Simulation summary

Task: estimate the r2SCAN+rVV10 result for TiIrCoCu (F-43m, No. 216).
Answer: N(E) within ~0.2 eV of E<sub>F</sub> 0.923 states/eV per atom, average v<sub>F</sub> 2.215 10⁵ m/s, spin polarization near the Fermi level -75.98 % and largest local spin magnetic moment μ<sub>spin</sub> 1.452 μB